We ran r2SCAN on LiSrPdF6 (C2) and found that its theoretical minimum direct band gap is 0.93 eV. When C3H7NS (P212121, #19) is calculated with HSE06, the theoretical minimum direct band gap is 3.83 eV and the theoretical band gap including spin-orbit coupling is 3.80 eV. When VRb2I5Br (Fmm2, #42) is calculated with HSE06, the theoretical minimum direct band gap is 0.37 eV. We ran HSE06 on CrPSe3 (P-1, #2) and found that its theoretical minimum direct band gap is 0.85 eV.